{"formula": "SnSi₅(010) surface", "sg": "Imm2", "case": "slab thickness 5.9 Å, H-passivated", "xc": "r2SCAN+rVV10", "remark": "doubtful: it includes the strain energy of another functional's geometry", "surface formation energy with respect to the bulk and H₂ molecules [J/m2]": 0.247}